First-principles data

According to GGA-PBEsol, Al2HfN [Immm] has a transverse speed of sound in a polycrystal of 3.219 km/s and an elastic Debye temperature of 441.3 K.
According to GGA-PBEsol, monoclinic CsRbHfBr4I2 [Cm] has a transverse speed of sound in a polycrystal of 0.878 km/s and an elastic Debye temperature of 88.06 K.